Calculated properties

- amorphous SiO2 surface with a Si-CH3 density of 4.1 nm⁻², bis(cyclopentadienyl)ruthenium adsorbed, in-plane cell area 1.45 nm²: transition-state theory on r²SCAN+rVV10 (remark: not checked against measurements; one patch of a glass that a learned potential made; the slab may have a lower form) Arrhenius activation energy of molecular desorption at 250 °C 0.43 eV, log10 A (s⁻¹), molecular desorption, 250 °C 16.2, log10 of the rate constant for non-dissociative desorption in s⁻¹ at 150 °C 11.1, log10 of the rate constant for non-dissociative desorption in s⁻¹ at 250 °C 12.1, log10 of the rate constant for non-dissociative desorption in s⁻¹ at 350 °C 12.7